polar orthorhombic (Pca21) Hf0.5Zr0.5O2 with Gd on 3.12% of the cation sites and F on 1.56% of the anion sites, stress-free, one quasi-random Zr16Hf15GdO63F cell, single domain, axis 1 the long one and 3 along the polarization as counted from fluorite; r²SCAN+rVV10 (remark: not checked against measurements); elastic constant C44: 91 GPa; elastic constant C55: 91 GPa; elastic constant C66: 129 GPa
homogeneous gas reaction RuOF₄ + H₂O → Ru(OH)₂F₄ (addition route); PBE0-D3(BJ)//ωB97X-D3(BJ) (remark: not checked against measurements; spin-contaminated); enthalpy of activation at 298 K (triplet pathway, from separated reactants): 90.5 kJ mol⁻¹
Ru(0001), with a quarter layer of O in hcp hollows (2×2), tetrakis(ethylmethylamido)hafnium adsorbed, 1.01 nm² cell, gas at 10 Pa; transition-state theory on optB88-vdW//r²SCAN+rVV10 (remark: not checked against measurements; crowded by its periodic images); log10(θ) at adsorption-desorption equilibrium for the intact molecule, 250 °C, reactions ignored: 0.0
Ga segregated at the Σ7 (321)[1̄11] symmetric tilt grain boundary in fcc Al, 1 solute atom per 1.19 nm²; PBEsol (remark: only its sign in r2SCAN was checked against measurements); Rice-Wang ΔW_sep per solute, most favorable free-surface site on either side of the fracture (< 0 embrittling): -0.23 eV
dissociation step *CH₃NC(CH₃)(O)NCH₃ → *CH₃NC(CH₃)O + *CH₃N on the (111) facet of Ir; harmonic transition-state theory on rev-vdW-DF2 (remark: this method missed its lab check on barriers); log10 of the forward rate constant in s⁻¹ at 200 °C: 10.1; log10 of the forward rate constant in s⁻¹ at 300 °C: 10.7; log10 of the forward rate constant in s⁻¹ at 400 °C: 11.1; log10 of the reverse rate coefficient in s⁻¹ per surface site at 300 °C, for unit coverages of the reacting species: -5.2
the aqueous cleavage of the Si-C bond of SiF3-CH3 (a cluster model of a low-k organosilicate) by F⁻ with NH4⁺, 3 further explicit waters, etchant at 1 mol/L, its parts already together, associative path; r²SCAN-D4/SMD//B3LYP-D4 (remark: this method missed its lab check; the change with temperature is unreliable); log₁₀(k_TST/s⁻¹) per bond (80 °C, [preassociated etchant] = 1 M): -4.8
aqueous conversion of [Ti(C₆H₄O₂)(OH)₂(H₂O)₂] and C₆H₆O₂ into [Ti(C₆H₄O₂)₂(H₂O)₂] with elimination of 2 H₂O, ligand, in any protonation state: catecholate; ωB97M-V/SMD//B3LYP-D4 with no outer waters (remark: not checked against measurements, and ωB97M-V/SMD's mean absolute error on binding constants is 8.1 log units); log K at 25 °C: 1.6; standard free energy of reaction (ΔG°_r, 25 °C): -9.1 kJ mol⁻¹
a-SiO₂ with a surface OH coverage of 4.1 per nm², reaction EtSH → SEt* + H* (by S-H scission, opening one of the surface's Si-O bonds; EtSH = ethanethiol), cell footprint 1.45 nm²; ωB97M-V//r²SCAN+rVV10 (remark: r2SCAN+rVV10 missed its lab check on barriers; a lower path may exist; one patch of a glass that a learned potential made; the slab has a lower form); E_a from the adsorbed state: 1.96 eV; transition-state level, with the zero of energy at the separated reactants: 1.16 eV
bare (100) face of TiN, reaction Ru(EtCp)(dmpd) → Ru(EtCp)* + dmpd* (Ru(EtCp)(dmpd) = (2,4-dimethylpentadienyl)(ethylcyclopentadienyl)ruthenium) at a full inhibitor layer of butylphosphonic acid (bound by BuPO3H2 → PC4H10O3* + ½ H2; 5.6 per nm²), 1.78 nm² periodic slab, gas held at 10 Pa; transition-state theory on rev-vdW-DF2//r²SCAN+rVV10 (remark: not checked against measurements; a structure isn't fully relaxed; a surface atom is drawn up, over an unknown barrier; from a constrained structure, not a true saddle; its electronic state is in doubt; with estimated vibrations); decadic logarithm of the rate coefficient in s⁻¹ for reaction out of the adsorbed state at 250 °C: -94.6
polar orthorhombic HfO₂ doped with 6.25% Ce (cation-site basis), dopant-ordered by filling adjacent cation planes perpendicular to the Pca2_1 c axis in turn, zero stress, Hf₃₀Ce₂O₆₄ supercell, single domain, axis 1 ∥ long axis, axis 3 ∥ P (fluorite reference); HSE06 (remark: not checked against measurements); elastic constant C11: 365 GPa; elastic constant C22: 416 GPa; elastic constant C33: 406 GPa; elastic constant C23: 136 GPa; elastic constant C13: 106 GPa; elastic constant C12: 144 GPa
initially bare Si0.5Ge0.5(100), with buckled dimers (p(2×2)), after adsorbing 3.3 Br per nm², removal of one surface atom as SiBr(g), simulation cell with a 1.23 nm² cross-section parallel to the surface; RPBE//r²SCAN+rVV10 (remark: not checked against measurements; an upper bound; one random arrangement of the alloy); energy cost of removal at the easiest site found, with any ligands abstracted from the surface: 3.87 eV
the aqueous cleavage of the Si-Si bond of Si(SiH3)(OH)F-SiH3 (a cluster model of silicon) by HF2⁻, 3 further explicit waters, etchant at 1 mol/L, associative path; DLPNO-CCSD(T)/CBS//B3LYP-D4 plus ωB97M-V/SMD solvation (remark: this method missed its lab check); ΔG_RC relative to isolated reactants (T = 25 °C): 19.9 kJ mol⁻¹; Gibbs free energy of the first transition state (Si-F bond formation and H transfer) relative to the separated reactants at 25 °C: 34.4 kJ mol⁻¹; free-energy difference at 25 °C (first intermediate, an adduct, minus separated reactants): 12.5 kJ mol⁻¹; Gibbs free energy of TS2 (Si–Si bond cleavage) relative to the separated reactants at 25 °C: 61.9 kJ mol⁻¹; second-intermediate free energy referenced to the free reactants (bond broken, entering group bonded to the centre, 25 °C): 50.2 kJ mol⁻¹; Gibbs energy ΔG of transition state 3 (involving 2 hydrogen transfers) at 25 °C referenced to the reactants at infinite separation: 57.1 kJ mol⁻¹